Within PBEsol+DMFT at 600 K with J = 0.4 eV and a fixed double counting, paramagnetic, Fe3GaGe2 in P6/mmm (j: 0.4, double counting: fixed, bands: pbesol, kelvin: 600) is found to have a charge gap of the paramagnetic DMFT solution of 0.0 eV, a DMFT mass enhancement of 1.91, a DMFT electronic specific heat coefficient per formula unit of 88.2 mJ/(mol K²), a largest long-lived local moment of the paramagnet along a single axis from dynamical mean-field theory of 0.75 μB and a max. local √⟨m_z²⟩ (DMFT) of 1.72 μB.

Within PBEsol+DMFT at 600 K with a fixed double counting, paramagnetic, K₃TaTe₄ in I-43m, no. 217 is found to have a charge gap of the paramagnetic DMFT solution of 1.4 eV, a max. local √⟨m_z²⟩ (DMFT) of 1.65 μB and a largest long-lived local moment of the paramagnet along a single axis from dynamical mean-field theory of 0.00 μB.